First-principles data

compound & space group & system & functional & remark & result \\
\hline
a-Ga-Zn-O (cation ratio Ga:Zn = 1:2) & - & O atom (of a hydroxyl; neighbours Ga at 1.85 Å (which has 4 O), Zn at 1.97 Å (4 O); H at 1.010 Å; 1.01 Å from the defect) at interstitial H (charge -1; as a hydroxyl; nearest metals Zn at 2.4 Å, Ga at 2.4 Å, Zn at 2.4 Å, Zn at 2.7 Å and Zn at 2.7 Å) & HSE06 ΔSCF on r²SCAN geometries & a learned potential made the glass; metals trap two of the electrons, and in HSE06 such forms are almost never as stable as charge +1; without the cell's charged background, about 0.2 eV higher per unit of positive charge & ΔE$_{B}$(O 1s) with respect to the pristine-film O average 0.74 eV \\
α-cristobalite SiO2(101) with 4.9 single silanols per nm² & - & band of the O-H stretch of hydrogen-bonded OH bonded to Hf and Si (one mode per cell) at the reacting site after the step O-H* + HfBr4 → O-HfBr3* + HBr, 1.6 nm² cell & PBEsol & the product may have lower forms & mean length of the bonds involved in the stretch 0.999 angstrom \\
H transfer from adsorbed Si$_{3}$H$_{8}$ to the Si/Ti-terminated C54-TiSi$_{2}$(131) surface (unit cell with a < b < c) to give SiH$_{3}$SiHSiH$_{3}$* and H* & - & - & optB88-vdW//rev-vdW-DF2 & not checked against measurements & reaction energy with each species adsorbed separately -0.65 eV \\
orthorhombic PdSi & Pnma, orthorhombic & point defect V$_\text{Pd}$ & r2SCAN & this method missed its lab check on diffusion in compounds & effective defect formation energy in the stoichiometric compound at 300 °C 0.81 eV \\
additional scandium atom in the amorphous Si$_{3}$N$_{4}$ matrix & - & q = +3, E$_{F}$ = E$_{g}$/2 above the VBM, average of the lowest-energy sites of all cells & DD-PBE0 on r²SCAN geometries & not checked against measurements; a learned potential made the glass; the guest binds to a flaw of the glass in some cells; the glass settled further in some cells & solution energy relative to a free Sc atom -4.52 eV \\
a-InGaZnO (In:Ga:Zn = 2:2:1) & - & Ga atom (bonded to 4 O; 3.61 Å from the defect) at interstitial H (charge +1; as a hydroxyl; nearest metals In at 2.6 Å, Ga at 2.6 Å, In at 2.7 Å, Ga at 2.7 Å and Ga at 3.0 Å) & HSE06 on r²SCAN geometries & such values missed their lab check; a learned potential made the glass & quadrupole interaction constant C_Q of the ⁷¹Ga nucleus 9.4 MHz \\
Si(111) with a monolayer of hydrogen (one H bound to each top Si) & - & reaction Si-H* + InMe3 → Si-InMe2* + CH4 (ligand exchange on a hydrogen-ended surface), cell area 1.15 nm² & RPBE//r²SCAN+rVV10 & not checked against measurements & adsorption energy E$_{ads}$ of the reactant (negative = exothermic) 0.18 eV; net energy change from isolated reactants to isolated products -0.85 eV; E(adsorbed products before desorption) − E(separated reactants) -0.69 eV; desorption energy of the gas-phase product -0.16 eV \\
clean amorphous InGaZnO$_{4}$ & - & surface O atom (bonded to Ga, and to B of the adsorbate; 0.5 Å above the adsorbate-free surface's top heavy atom) beside reacted BCl3 (split into BCl2 (on O and Zn) and Cl (on Ga)), coverage = 0.86/nm2 & r²SCAN on r²SCAN+rVV10 geometries & one small patch, and a learned potential made the glass; other products may be lower & Bader charge on O in the ground state -1.45 e; Bader charge of O with the core hole (hole charge included) -0.84 e \\
amorphous In-Zn oxide (In:Zn = 1:3) & - & O atom (bonded to 1 In and 3 Zn at 2.00 to 2.17 Å), defect-free, quenched sample 2 & r2SCAN & such values missed their lab check; a learned potential made the glass & ¹⁷O C_Q 3.00 MHz; electric field gradient asymmetry parameter 0.48 \\
(100) slab in vacuum with 6 cation layers cleaved from bulk θ-Al$_{2}$O$_{3}$ (space group C2/m) & - & indices referred to a 11.8 × 2.9 × 5.6 Å cell, in-plane lattice parameters optimized, as-cut areas used, clean surfaces & one-shot HSE06 on r²SCAN+rVV10 orbitals and geometries & not checked against measurements & surface energy per unit area (mean of both faces) 0.7 J/m2; energy relative to the bulk α (corundum, R-3c) phase 155.7 meV per cation; energy of the crystal that it was cut from relative to the bulk α (corundum, R-3c) phase 45.1 meV per cation \\
bare Cu(111) versus bare amorphous Al2O3 & - & initial uptake of HfCl4 after the inhibitor (dimethylamino)trimethylsilane (100 Pa; a full layer wherever it stays), precursor partial pressure 10 Pa & transition-state theory on r²SCAN+rVV10 (no better than guessing on published processes) & this method missed its lab check on sticking probabilities; first steps on ideal surfaces, not a film's selectivity; one patch of a glass that a learned potential made; the limits are for a further step that takes 1 s or no time; this approach missed its lab check on selectivity; uptake on bare Al2O3 may be too high & lower limit of log10 of the uptake rate on Cu(111) over that on bare Al2O3 (150 °C) -3.0; lower limit of log10 of the uptake rate on Cu(111) over that on bare Al2O3 (250 °C) -5.5; lower limit of log10 of the uptake rate on Cu(111) over that on bare Al2O3 (350 °C) -7.2; upper limit of log10 of the uptake rate on Cu(111) over that on bare Al2O3 (150 °C) 0.0; upper limit of log10 of the uptake rate on Cu(111) over that on bare Al2O3 (250 °C) 0.0; upper limit of log10 of the uptake rate on Cu(111) over that on bare Al2O3 (350 °C) 0.0 \\
gaseous TiCpF & - & name: (cyclopentadienyl)fluorotitanium & r²SCAN-D4//ωB97X-D3(BJ) & not checked against measurements & first vertical ionization energy 6.55 eV; adiabatic ionisation potential (AIP) 6.42 eV; VEA 0.52 eV \\
the reaction RuO* → Ru* + O* on Ru(0001) & - & - & harmonic transition-state theory on optB88-vdW//rev-vdW-DF2 & the same calculation in rev-vdW-DF2 missed its lab check on barriers & log10(k$_{f}$/s⁻¹) at 200 °C 8.8; log10(k$_{f}$/s⁻¹) at 300 °C 9.4; log10(k$_{f}$/s⁻¹) at 400 °C 9.8; log10 of the backward rate constant in site⁻¹ s⁻¹ at 300 °C and unit coverages 5.7 \\
elementary step *Al(Me-amd)I2 → *Al(Me-amd)I + *I on CoAl(110) (Al/Co-terminated) & - & Me-amd: N,N'-dimethylacetamidinate & harmonic transition-state theory on rev-vdW-DF2 & this method missed its lab check on barriers; a bond is so stretched that an adsorbate may be little more than its pieces & log10 of the backward rate constant in site⁻¹ s⁻¹ at 300 °C and unit coverages 8.5 \\
Lu-doped layered hexagonal Ga$_{0.75}$Sc$_{0.25}$N (12.5% of cation sites, layers held flat) & - & zero stress, one Ga$_{30}$Sc$_{12}$Lu$_{6}$N$_{48}$ special quasirandom structure (SQS) & r²SCAN+rVV10 & - & effective coordination number of N 4.1; d$_{mean}$(N), bond length 2.050 angstrom \\
cubic InPd$_{3}$ & Pm$\bar{3}$m, cubic & - & PBEsol & not checked against measurements & ρλ at constant λ 9.52 ×10⁻¹⁶ Ω m² \\